According to r²SCAN, Ga at the Σ3 (111)[1-10] symmetric tilt grain boundary in bcc Mo (one solute atom per 0.69 nm²) (remark: not checked against measurements) has a free-surface segregation energy, ΔE_seg^FS, relative to substitutional solute in bulk Mo, for the lowest-energy site on either fracture surface (negative = segregation favored) of -1.38 eV.
At the HISS level, Si-site Pt in zinc-blende silicon carbide (μ_tot(q = 0) = 2 μB, μ_tot(q = -1) = 3 μB) (remark: the spin is unsure; such values missed their lab check) shows a vertical emission energy for recombination of a conduction band electron with the defect in charge state 0 of 0.46 eV, a vertical photoionisation energy for electron release from charge state -1 of 1.10 eV, an E_em for hole capture at q = -1 (vertical, if radiative) of 1.66 eV and a vertical valence-band-to-defect transition energy, initial charge 0 of 2.30 eV.
According to HSE, Cu on Ga's site next to Ga on As's site in zinc-blende GaAs (space group F-43m) (in its lowest form at each charge) (remark: the spin is unsure) has a change in defect formation energy at -1.5% volumetric strain under hydrostatic deformation, charge state 0 of 22 meV, a change in defect formation energy at +1.5% volumetric strain under hydrostatic deformation, charge state 0 of -30 meV, a change in defect formation energy at +2% biaxial strain in the (001) plane, most favorable orientation, charge state 0 of -112 meV, a ΔE_form (-1% strain, uniaxial stress ∥ [110], q = 0, most stable orientation) of -51 meV and a ΔE_form (+1% strain, uniaxial stress ∥ [110], q = 0, most stable orientation) of -82 meV.
According to rev-vdW-DF2, the band of the antisymmetric Hf-Cl stretch of Cl bonded to Hf (one mode per cell) at the reacting site after the step O-H* + O-HfCl3* → (O)2HfCl2* + HCl (earlier: HfCl4 binds at O-H and loses Cl as HCl) on amorphous InGaZnO4 with 6.9 OH per nm² (1.2 nm² cell) (remark: one small patch, and a learned potential made the glass; the product may have lower forms) has an average bond length for the stretching mode of 2.360 Å.
According to HSE06 on r2SCAN geometries, an In atom (neighbours O at 2.11, 2.14, 2.18, 2.18, 2.43 and 2.58 Å; nearest metal Zn at 3.20 Å; 2.19 Å from the defect) at an O vacancy (charge +2; the missing O was bonded to 3 In and 1 Zn; nearest metals In at 2.2 Å, Zn at 2.4 Å, In at 2.4 Å, In at 2.5 Å and Zn at 2.8 Å) in a-InGaZnO (In:Ga:Zn = 2:1:3) (remark: such values missed their lab check, which had only other elements; a learned potential made the glass) has a nuclear quadrupole interaction constant C_Q(¹¹⁵In) of 126 MHz and a η_Q of 0.53.
At the RPBE on r2SCAN+rVV10 geometries level, a shorted capacitor of polar (Pca21) HfO2 (111) between Ru(0001) electrodes (6 cation planes thick, hcp Ru strained to fit the film, abrupt single-domain model, polarization counted from cubic fluorite, with 1 O added for each outermost cation at its top interface, polarized away from the top interface) (remark: not checked against measurements; includes any change in the interface's reconstruction) shows an O insertion energy at the stoichiometric interface (μ_O from O2 at 0 K, no correction applied) of -1.80 eV per O added.
According to binary-encounter-Bethe (BEB) theory on G0W0 levels//ωB97X-D3(BJ), gaseous GaF2(OH) (name: difluoro(hydroxo)gallium) (remark: not checked against measurements) has a total electron-impact ionization cross section at 15 eV of 0.148 Å², a total electron-impact ionization cross section at 20 eV of 1.28 Å², a total electron-impact ionization cross section at 30 eV of 3.30 Å², a total electron-impact ionization cross section at 50 eV of 5.58 Å², a total electron-impact ionization cross section at 70 eV of 6.55 Å² and a total electron-impact ionization cross section at 100 eV of 6.99 Å².
According to ωB97M-V/SMD//B3LYP-D4, the aqueous cleavage of the Ge-O bond of GeH(SiH3)2-OH (a cluster model of SiGe) by H3PO4 (3 further explicit waters, etchant at 1 mol/L, an alternative to the lowest path found, associative path) (remark: this method missed its lab check) has a Gibbs free energy barrier at 25 °C (largest rise from the reactants or any preceding minimum) of 51.7 kJ mol⁻¹.
According to RPBE//rev-vdW-DF2, the cleavage of CH3CH(CH3)OH* into CH3C(CH3)OH* and H* on the (0001) face of ruthenium predosed with 3.1 Me-amd per square nanometre (1.59 nm² cell, Me-amd: N,N'-dimethylacetamidinate) (remark: the barrier may be too high, as the path starts above the reactants' lowest state; the reactant is unbound in this method, so this means little) has an intrinsic activation energy of the surface step, from the adsorbed reactant of 3.45 eV.
At the ωB97M-V/SMD//B3LYP-D4 level, H3PO4-assisted hydrolysis of the Si-O bond of Si(CF3)(OH)2-OSiH3 in water (cluster model of a low-k film or silane monolayer) (3 extra explicit H2O, [etchant] = 1 M, associative pathway) (remark: this method missed its lab check) shows a reactant-complex free energy at 25 °C, referenced to the free reactants of 13.8 kJ mol⁻¹, a G(TS1) − G(separated reactants) for Si–O formation at 25 °C of 39.1 kJ mol⁻¹, a ΔG(INT1, adduct) at 25 °C relative to separated reactants of 38.4 kJ mol⁻¹, a free energy of the second transition state (2 hydrogen transfers) with respect to the isolated reactants at 25 °C of 54.1 kJ mol⁻¹, a free energy of intermediate 2 (an adduct) with respect to the isolated reactants at 25 °C of 42.6 kJ mol⁻¹ and a Gibbs energy ΔG of transition state 3 (hydrogen transfer step) with respect to infinitely separated reactants at 25 °C of 53.5 kJ mol⁻¹.
According to r²SCAN, C on O's site next to Si on Zr's site in monoclinic ZrO2 (space group P21/c) (in its lowest form at each charge) (remark: not checked against measurements) has a V_rel (q = +3, E_F = VBM) of -0.4 Å3 and a relaxation volume for q = +3, E_F at the CBM of -0.1 Å3.
According to r2SCAN on HSE06 geometries, the C–La complex (C(Al)–La(Al)) in α-alumina (space group R-3c) (charge +2, spin 1/2, about C1 symmetry, nucleus: O with 4 Al at 1.85 to 1.98 Å, 4.83 Å from the atom with the most spin) (remark: in a test radical the isotropic part was over 25% off the all-electron value) has an a_iso(¹⁷O) of -4.41 MHz and an electron–nuclear dipolar coupling constant T for ¹⁷O (A∥ = A_iso + 2T) of -3.75 MHz.
According to RPBE, the Σ3 (111)[1-10] symmetric tilt grain boundary of face-centred cubic gold (cutoff 450 eV, 12-site bicrystal, shortest transverse dimension 2.9 Å, GBs spaced 14 Å, strained in tension along the normal at 0 K with transverse lattice vectors frozen) (remark: not checked against measurements; usually a few % past an instability) has an ideal tensile strength (ITS, max. normal stress) of 9.7 GPa.
At the DD-PBE0 on HSE06 geometries level, Co on Sn's site in rutile SnO2 (space group P42/mnm) (charge -1, spin 2, about D2h symmetry, nucleus: Sn with 6 O at 2.05 to 2.09 Å, 3.68 Å from the atom with the most spin, mean of 4 alike) (remark: the isotropic part lacks core polarization) shows a ¹¹⁹Sn isotropic hyperfine parameter of -3.13 MHz and an anisotropic ¹¹⁹Sn hyperfine coupling constant b (A∥ = a + 2b) of -1.52 MHz.
According to r²SCAN, an In atom (bonded to 5 O; to 6 O without the defect; 2.22 Å from the defect) at an O vacancy (charge +2; the missing O was bonded to 1 In and 2 Ga; nearest metals Ga at 2.0 Å, Ga at 2.1 Å, In at 2.2 Å, Ga at 3.3 Å and Ga at 3.5 Å) in amorphous In-Ga oxide (In:Ga = 1:2) (remark: not checked against measurements; a learned potential made the glass; without the cell's charged background, about 0.2 eV higher per unit of positive charge; with the core hole its sign may differ) has an initial-state chemical shift of the In 1s binding energy from its mean in the defect-free film of 0.27 eV and a ΔE_B(In 1s, initial state) with respect to the same site in the defect-free cell of 0.49 eV.
At the level of a mean-field microkinetic model on RPBE//rev-vdW-DF2 (worse than guessing on published processes), thermal ALD of CuAl2 on Al/Cu-terminated θ-CuAl2(101) from [Cu(iPr-amd)]2, then Al(CH3CH(CH2)CH3)3 (doses: 10 Pa for 2 s then 100 Pa for 10 s, with 5 s purges, iPr-amd: N,N'-diisopropylacetamidinate) (remark: this model missed its lab check; growth from the precursor alone may be false; the precursor already loosens a ligand as it lands; the model has no sink for the precursor's carbon, so any that stays limits growth; saturation is unsure, as dense layers rebuild the surface; no growth of CuAl2, with solid AlN favoured; that may be false, as this functional puts deposition too far uphill; not yet steady) shows a net number of Al atoms deposited per unit area per cycle at 300 °C of 0.00 atoms/nm² and a net number of Cu atoms deposited per unit area per cycle at 300 °C of 0.11 atoms/nm².
According to HISS, a W vacancy in 2H-tungsten diselenide (μ_tot(q = -1) = 3 μB, μ_tot(q = -2) = 2 μB) (remark: the spin is unsure; an unsure charge correction) has a mass-weighted atomic displacement between the relaxed -1 and -2 charge states of 2.86 amu^½ Å and a largest shift in atomic position between the relaxed -1 and -2 charge states of 0.17 Å.
At the r²SCAN level, an isolated [010] nanowire with a diameter of 0.57 nm, made of orthorhombic palladium monosilicide (space group Pnma) (6 atoms/cell, cell formula Pd3Si3, 300 K, I ∥ wire axis) (remark: not checked against measurements; gapped, so only thermal carriers conduct and the value is very unsure) shows a G_ball of 0.939 G₀, a ballistic conductance per unit area of 0.283 ×10¹⁵ S/m², a ballistic conductance per area normalized to the bulk value of 0.575 and a conductivity relative to bulk at the same constant relaxation time of 0.267.
At the r2SCAN molecular dynamics level, one impact of a neutral 25 eV Ar atom on HfO2(-111) (monoclinic, fluorinated, 18.3 F/nm²) (incident 75° off normal, on a line 0.66 Å from F 1.8 Å above the top and 1.29 Å from F 1.0 Å above the top, slab at 0 K, depth measured down from the highest host atom, negative above it) (remark: one trajectory, not a mean) shows a projectile depth at 1.2 fs of -4.67 Å, a projectile depth at 7.1 fs of -4.50 Å, a projectile depth at 13 fs of -4.33 Å, a projectile depth at 18.9 fs of -4.17 Å, a projectile depth at 24.9 fs of -4.02 Å and a projectile depth at 30.8 fs of -3.87 Å.
According to r2SCAN+rVV10 on r2SCAN geometries, (101) cleavage of tetragonal barium titanate (space group P4mm) (tetragonal perovskite structure, symmetric O/O termination, planes 0.05 Å apart) (remark: not checked against measurements; in r2SCAN the structure is unstable, or nearly so, even before it's strained; may depend on the slab's thickness) has a relaxed cleavage energy (sum over both faces, 1×1 cell) of 3.03 J m-2 and a sum of the unrelaxed surface energies of the two cleavage faces (γ_1 + γ_2) of 4.55 J m-2.
At the HSE06-D3(BJ)//r2SCAN+rVV10 with a CCSD(T) cluster correction level, the etch step (*O)3SiF + HF(g) + H2O(g) → (*O)2SiF2 + *OH + H2O(g) (HF breaking the Si-O back bond, with H2O as the proton's relay; biaxially strained by -2%) on OH-terminated SiO2(101) (α-cristobalite, single silanols, 4.9 OH nm⁻²) (1.57 nm² supercell) (remark: not checked against measurements) shows a pre-reaction coadsorption energy of the two molecules (negative values indicate binding) of -1.14 eV, a ΣE(isolated products) − ΣE(isolated reactants) of 0.35 eV and a reaction energy before product desorption (relative to isolated reactants) of -0.33 eV.
According to RPBE on rescaled r2SCAN geometries, an unsupported 1.43-nm-thick nanosheet with (11-20) faces, made of trigonal Al3Cu2 (space group P-3m1) (7 atomic layers thick, [1-100] transport direction, T = 300 K) (remark: not checked against measurements) has a ballistic conductance normalised to width of 9.37 G₀/nm, a ballistic conductance per unit area of 0.497 ×10¹⁵ S/m², a ballistic conductance per area normalized to the bulk value of 0.803 and a conductivity relative to bulk at the same constant relaxation time of 0.628.
At the rev-vdW-DF2 level, H2O on Ir(211) at an initial Cp coverage of 1.6 nm⁻² (1.82 nm² surface supercell) shows a nearest surface Ir distance from adsorbate O of 2.30 Å and a maximum O-H bond length within the adsorbate of 0.99 Å.
According to PBEsol ΔSCF on r2SCAN+rVV10 geometries, an N atom (in C6H18HfN3; bonded to 2 C and Hf, and to Pt of the surface) of the adsorbed product of the step Hf(NMe2)4 → Hf(NMe2)3* + NMe2* on adsorbate-free Pt(111) (areal coverage of 0.94 per square nanometer) (remark: not checked against measurements; the program warned about the relaxation's electronic state; the product may have lower forms) has a vacuum-referenced N 1s binding-energy shift (work function of the adsorbate-free surface added) vs. N bonded to 2 C and Hf in gas-phase tetrakis(dimethylamino)hafnium of 1.21 eV.
At the r2SCAN on HSE06 geometries level, the Al–Ca complex (Al(Ga)–Ca(Ga)) in gallium nitride (charge +1, spin 1, about C1 symmetry, nucleus: N with 3 Ga at 1.96 to 1.98 Å and 1 Ca at 2.27 Å, with the most spin) (remark: in a test radical the isotropic part was over 25% off the all-electron value) shows an isotropic part of the nitrogen-14 hyperfine tensor of 19.2 MHz and a dipolar hyperfine coupling T of ¹⁴N (A∥ = A_iso + 2T) of 14.0 MHz.
At the r2SCAN+rVV10//rev-vdW-DF2 level, the reaction CH2C(C)CC* → CHC(C)CC* + H* on Al/Ru-terminated RuAl(110) (remark: not checked against measurements; the slab's lower magnetic state isn't used) shows an energy change of the surface reaction, each species adsorbed on its own of 0.56 eV.
According to PBEsol on r2SCAN geometries, gallium in place of an tungsten atom in amorphous Ni55W45 (site average) (remark: not checked against measurements; a learned potential made the glass; only 1 site gave a value) has a substitution energy relative to bulk Ga and bulk W of -0.24 eV.
According to optB88-vdW//rev-vdW-DF2, the formation of AlH2* and hfac* from AlH2(hfac)* on the Cu(111) substrate (hfac: hexafluoroacetylacetonate) (remark: the same calculation in rev-vdW-DF2 missed its lab check; DFT didn't follow the whole path; the top lies below the separated reactants or products) has a transition-state energy relative to the gas-phase reactant of 0.29 eV.
According to r2SCAN-D4//ωB97X-D3(BJ), gaseous CoCp(C2Me2) (name: (2-butyne)(cyclopentadienyl)cobalt) (remark: the singlet is spin-contaminated, so the true gap may differ much; a ground state's spin is unsure) has a ΔE_elec(singlet − triplet) of -0.04 eV.
According to PBEsol (partly with r2SCAN force constants) + T-matrix and Boltzmann transport, Ga-site vanadium in β-gallium oxide (octahedrally coordinated Ga site, q = +2, defect density 1e20 cm⁻³, without phonon-carrier scattering, orientation-averaged) (remark: the same calculation in r2SCAN missed its lab check on dopants that give free carriers; the defect's scattering is probably a little low; the change in the bonds probably reaches beyond the atoms calculated) has a lattice thermal conductivity κ_L at 300 K including only the force-constant perturbation of the defect of 13.5 W/mK.
According to LC-ωPBE-D3(BJ)/SMD//B3LYP-D4, Si–Si bond scission by OH⁻ in water for the silicon model cluster SiH(SiH3)2–SiH3 (1 extra explicit H2O, etchant concentration 1 mol/L, stepwise via adduct) (remark: this method missed its lab check; with so few waters the barrier may be far off) has a Gibbs free energy barrier at 25 °C (largest rise from the reactants or any preceding minimum) of 40.9 kJ mol⁻¹ and a log₁₀(k_TST/s⁻¹) per bond (25 °C, [etchant] = 1 M) of 5.6.
According to r2SCAN+rVV10, the removal of one surface atom as W(g) on slab of W(110) with preadsorbed O (0.50 ML, 2×1 pattern, threefold hollow positions) and 3.5 Cl atoms subsequently adsorbed per nm² (surface unit cell of 1.13 nm²) (remark: not checked against measurements; an upper bound) has an energy required for removal at the least strongly held site found, any ligands being taken from the surface of 9.69 eV.